SG4 gives Li substituting for Ti in CaTi2O4 (Cmcm) (1 in 12) a N(E) within ~0.4 eV of EF of 0.369 states/eV per atom.

HSE06 hybrid DFT gives MgZr3Rh4 (R-3m, #166) a N(E) within ~0.4 eV of EF of 0.599 states/eV per atom.